Computed values

1. ditungsten carbide in P-31m, zinc diffusing by the vacancy mechanism, W-site substitutional–vacancy pair, vacancy also on the W site: RPBE on r2SCAN geometries (remark: the same calculation in r2SCAN missed its lab check) diffusion activation energy at constant vacancy concentration 2.71 eV